Calculations on MoSe2 (2H polytype, P63/mmc) containing 6.7×10²⁰ V atoms per cm³ on 4.17% of its Mo lattice sites (layered bulk, neutral dopants in a periodic supercell, undoped r2SCAN+rVV10 lattice parameters, without SOC) with HSE06 on r2SCAN+rVV10 geometries (remark: this method missed its lab check) yield a computed band gap change of the undoped host at the same hole concentration in a jellium background of -0.033 eV.